Simulation summary

DFT-PBE predicts that the (011) surface of Ba5LaBi3 in Fmmm has a surface energy of 0.39 J/m2.